First-principles data

SnCdO2 [Cm] by DFT-LDA => average electron effective mass 0.18 m_e
Sr3HfSn2O9 [P4/mmm] by GGA-PBEsol => average electron effective mass 0.27 m_e
In5GaSe6, sheet, -1.5% biaxial strain in its plane by r2SCAN meta-GGA => average electron effective mass 0.20 m_e
ZrPbSc2O6 [Pmn21, no. 31], +4.5% uniaxial strain along [100] by r²SCAN+rVV10 (remark: doubtful) => average electron effective mass 2.48 m_e
Ge2N2O [Cmc21, no. 36] by mBJ => average electron effective mass 0.38 m_e
SnSi4Ge5 [I-4m2, no. 119], -1.5% biaxial strain in the (001) plane by GGA-PBE (remark: doubtful) => average electron effective mass 0.27 m_e
alpha-trisilicon tetranitride, +3% biaxial strain in the (0001) plane by GGA-PBE => average electron effective mass 0.39 m_e; vs experimental value: Si3N4 (amorphous): electron mass = 0.5 m_e (film, approximate value)
cubic potassium tantalum oxide, -3.6% biaxial strain in the (001) plane, other dimensions held by SCAN => average electron effective mass 0.40 m_e; vs experimental value: unstrained KTaO3 (perovskite, Pm-3m): electron mass = 0.69 m_e
Ti3SrBa2O9 [Pm, no. 6] by r2SCAN meta-GGA => average electron effective mass 0.74 m_e
SnHf2Sr3O9 [P-3m1, no. 164] by GGA-PBEsol => average electron effective mass 0.38 m_e
SnGeSi2O8 [P1], +0.5% biaxial strain in the (001) plane by DFT-LDA => average electron effective mass 0.55 m_e
SnSiO4 [C2, no. 5], +0.8% uniaxial strain along [010] by GGA-PBEsol => average electron effective mass 0.64 m_e
Al2LuLaO6 [R32, no. 155] by GGA-PBE => average electron effective mass 1.67 m_e
Mo2Se3Te [P3m1, no. 156], -2.4% biaxial strain in the (0001) plane by GLLB-SC => average electron effective mass 0.44 m_e
WMoSe4 [P-6m2] by DFT-LDA => average electron effective mass 0.47 m_e
Ti2CaPbO6 [P4/mmm, no. 123] by mBJ (remark: doubtful) => average electron effective mass 0.82 m_e